Simulation summary

DFT (LDA) gives a bilayer of HfSSe (S-Hf-Se from the bottom) on HfSSe (Se-Hf-S from the bottom) midway between AcB CaB and AcB AbC stacking (stacking listed bottom to top, anions in uppercase) (remark: not checked against measurements) an energy relative to AcB CaB stacking of 10.39 meV per unit cell and an interlayer distance between facing atomic planes of 2.984 Å.